Computed values

Within PBEsol on HSE06 geometries, the F_i–Ge_In center in bixbyite In2O3 [Ia-3] (charge +1, spin 1/2, on the In site with 6 O at a mean 2.18 Å, about C1 symmetry, nucleus: In with 6 O at 2.12 to 2.31 Å, 4.45 Å from the atom with the most spin) (remark: a lower, rearranged state exists) is found to have a quadrupole coupling eQVzz/h of ¹¹⁵In of 167 MHz and a net spin on the atom (in its Voronoi cell) of 0.005 electrons.

A Co_Ga center in InGaZnO4 [P2/m] (Ga and Zn ordered in rows, charge 0, spin 2, about Cs symmetry, nucleus: In with 6 O at 2.16 to 2.24 Å, 3.66 Å from the atom with the most spin) was studied in r2SCAN on HSE06 geometries, where its quadrupole coupling eQVzz/h of ¹¹⁵In equals 181 MHz and its net spin on the atom (in its Voronoi cell) equals 0.000 electrons.